First-principles data

r2SCAN+rVV10 predicts that Tl4Au3Te4 (C2/m) has a ΔEf of -0.18 eV atom⁻¹.

r2SCAN+rVV10 predicts that the (0001) surface of Sc2CI2 (P-3c1) has an ionisation energy of 4.88 eV.

HSEsol predicts that Cs7LiPt4Br8Cl16 (Cmm2) has a static dielectric constant ε0 of 5.6.

r2SCAN+rVV10 predicts that GaAl4As5 (P21) has a calculated band gap of 1.81 eV.

DFT (r2SCAN) predicts that a (0 0 1)-oriented Sr2MgSe2F2 surface (I4/mmm) has a surface energy γ of 0.32 J m⁻².

RPA, on RPBE's structures predicts that a (1 0 -1)-oriented Sc2ZrMoN4 surface (P-1) has a CO adsorption energy (RPA) of -1.12 eV.

DFT (r2SCAN) predicts that KZr2Ir3Pd2Al2SbAs (P3m1) has a cell volume per atom of 19.2 Å3/atom.

r2SCAN+rVV10 gives CuMg2AlTe4 (Pc) a cell volume per atom of 30.1 Å3/atom.

r2SCAN+rVV10 gives KThCuPo3 (Cmcm) a net magnetization of 0.00 Bohr magnetons per atom.

the study of adsorption in HSE06+D4 (starting from r2SCAN's structures) gives a (0 0 1)-oriented W6MoReSi16 surface (Pmma) a hydrogen adsorption energy E_ads at the HSE06-D4 level of -0.88 eV, a chlorine adsorption energy E_ads at the HSE06-D4 level of -1.25 eV and an E_ads(H) − E_ads(Cl) (HSE06+D4) of 0.37 eV.

hybrid DFT (HSE06) predicts that CaAlTaO5 (C2/c) has a calculated minimum direct energy gap of 5.70 eV, a mass per unit volume of 5.38 g cm⁻³ and an energy relative to competing phases of -7 meV atom⁻¹.

DFT (r2SCAN) gives Ta2PdC (P-3m1) a ΔEf of -0.54 eV atom⁻¹.

hybrid DFT (HSE06) predicts that Y7Cr8O24 (Cm) has a calculated band gap of 1.05 eV.

HSEsol predicts that BeIn15As15S (R3m) has a mass per unit volume of 5.62 g cm⁻³ and an energy relative to competing phases of 46 meV atom⁻¹.

r2SCANh gives K2W2O7 (P21/c) a ΔEf of -2.37 eV atom⁻¹.

DFT (r2SCAN) gives a (0001)-oriented CaCu5-type ThFe5 surface a surface energy γ of 2.04 J m⁻².

hybrid DFT (HSE06) gives Na26GaNb7O32 (P1) a calculated minimum direct energy gap of 4.61 eV.

DFT (r2SCAN) predicts that KMgBi (P4/nmm) has a mass per unit volume of 4.48 g cm⁻³, an energy relative to competing phases of -148 meV atom⁻¹ and a cohesive energy of 2.24 eV atom⁻¹.

r2SCAN+rVV10 predicts that a (1 1 0)-oriented NiFeZr8Ru7Te8 surface (F-43m) (remark: a learned potential puts a cut that couldn't be used 0.15 J/m² lower) has a depth of the valence band maximum below the vacuum level in semilocal DFT of 3.64 eV and an electron affinity χ from a semilocal functional of 3.21 eV.

a fit to the RPA's screening (on r2SCAN's bands) gives Sc2TeSe2 (C2) a range-separation parameter of 1.23 Å⁻¹.

DFT (r2SCAN) predicts that a (1 3 1)-oriented KCu5Si3 surface (Cmcm) (remark: perhaps lowered by a distortion) has a surface energy γ of 0.96 J m⁻².

a learned potential, on slabs that it relaxed and DFT didn't gives pyrochlore La2Hf2O7 an average surface energy of the equilibrium crystal shape from slabs relaxed with a machine-learned potential rather than DFT of 1.58 J m⁻², an area fraction of the dominant facet family in the Wulff shape (MLIP-relaxed slabs, no DFT relaxation) of 98 %, a flatness of the Wulff polyhedron based on surface slabs relaxed only with a machine-learned force field of 1, an equilibrium crystal shape (ECS) elongation from MLFF-relaxed slabs without DFT relaxation of 1 and an equilibrium morphology sphericity (slabs optimised by ML potential, not by DFT) of 0.93.

r2SCAN+rVV10 gives Be3TeSe2 (Imm2) a ΔEf of -0.75 eV atom⁻¹.

hybrid DFT (HSE06) predicts that Mg3Ga3N5 (R-3m) has a cell volume per atom of 11.8 Å3/atom.